| crystal | space group | method | result |
|---|---|---|---|
| orthorhombic Ca2AgAuCu2Si4 | C222, No. 21 | DFT-PBEsol | density of states within about 0.4 eV of the Fermi level 0.316 states/eV per atom; shear modulus (Hill average) 47.28 GPa; Young's modulus (Hill average) 122.5 GPa; highest zone-centre vibration of the computed cell 439.3 cm⁻¹; energy of mixing from CaAgCuSi2 and CaAuCuSi2 in the I-4m2 structure -0.183 meV/atom; Poisson's ratio (Hill average) 0.295 |
| orthorhombic ordered Fe2Sb0.5As0.5 | Imma, No. 74 | HSE03 | density of states within about 0.4 eV of the Fermi level 0.371 states/eV per atom; spin polarisation near the Fermi level -28.31 %; largest spin moment on one atom 3.230 μB; energy of mixing from Fe2As and Fe2Sb in the P4/nmm structure 30.91 meV/atom |
| orthorhombic LaPtInGa2 | F222, No. 22 | DFT-PBEsol | density of states within about 0.4 eV of the Fermi level 0.469 states/eV per atom; highest zone-centre vibration of the computed cell 247.6 cm⁻¹ |
| monoclinic ordered PtSi0.75Ge0.25 | Pm, No. 6 | r²SCAN+SOC | density of states within about 0.4 eV of the Fermi level 0.242 states/eV per atom; energy of mixing from PtSi and PtGe in the Pnma structure 4.267 meV/atom |
| monoclinic Ga4In2N4SbP | Cm, No. 8 | SOGGA | density of states within about 0.4 eV of the Fermi level 0.198 states/eV per atom |
| Ti2CN | P3m1 | r²SCAN+SOC | density of states within about 0.4 eV of the Fermi level 0.299 states/eV per atom |
| tetragonal HfZr4TiN6 | P4mm, No. 99 | DFT-r2SCAN | density of states within about 0.4 eV of the Fermi level 0.346 states/eV per atom |
| TiPt3S6Te2 | P3m1 | rVV10 | density of states within about 0.4 eV of the Fermi level 0.716 states/eV per atom; spin polarisation near the Fermi level 6.23 %; largest spin moment on one atom 0.246 μB |
| orthorhombic Y4BiAsO4 | Cmmm, No. 65 | TM | density of states within about 0.4 eV of the Fermi level 0.147 states/eV per atom |
| orthorhombic ScRh2Si2 | Fmmm, No. 69 | DFT (LDA) | density of states within about 0.4 eV of the Fermi level 0.443 states/eV per atom |
| YTi2Co2 | Fmmm | DFT-PBEsol | density of states within about 0.4 eV of the Fermi level 0.846 states/eV per atom |
| Cr2GaC | C2/m | DFT-HSE06 | density of states within about 0.4 eV of the Fermi level 0.210 states/eV per atom; spin polarisation near the Fermi level 28.94 %; largest spin moment on one atom 2.805 μB |